## VCrFe2 (space group F-43m), (110) surface, 8.0 Å film
PBEsol results
γ_surf: 3.08 J m-2

## Ti5Ge3 (space group No. 193), Co-for-Ge substitution (Co_Ge), substitution level 1/12
AM05 results
remark: doubtful: it includes the strain energy of another functional's geometry
substitution energy: 1.78 eV

## TaTiC2 (space group No. 141), Si-for-C substitution (Si_C), substitution level 1/16
HSE06 results
remark: doubtful: it includes the strain energy of another functional's geometry
substitution energy: 4.01 eV

## Sn2ReMoS8 (space group No. 1), In-for-Sn substitution (In_Sn) (site 1 of 2), substitution level 1/6
rVV10 results
electronic DOS in a window of about ±0.4 eV centered on the Fermi energy: 0.413 states/eV per atom

## B2NP(11-20) surface (space group No. 160), 5.8 Å thin film
PBEsol results
γ_surf: -0.17 J m-2

## Ga3InBa2O8 (space group No. 166)
PBEsol results
remark: doubtful: the cell and its end members may not have kept one structure
alloy formation enthalpy from the Fd-3m parent compounds BaIn2O4 and BaGa2O4: -1.139 meV atom⁻¹

## ZrRh3B (space group Pm-3m), Au substituting for Rh, 1 in 24
PET-MAD-S 1.6 (machine-learned potential) results
substitution energy: 1.64 eV

## PdRb2H2(001) surface (space group No. 139), 12.7 Å thin film
HSE06 results
remark: doubtful
theoretical band gap: 1.65 eV